Simulation summary

crystal & space group & theory & electrons per atom (filled shells, Tl 6s) & band centre from the Fermi level (filled shells, Tl 6s) [eV] & electrons per atom (filled shells, Tl 6p) & electrons per atom (filled shells, Cr 3d) & band centre from the Fermi level (filled shells, Cr 3d) [eV] & electrons per atom (filled shells, Pa 6d) \\
\hline
Tl$_{2}$CrPaS$_{4}$ & P2/m, No. 10 & DFT-r2SCAN & 1.8 & -5.91 & 1.0 & 4.7 & -2.36 & 2.5 \\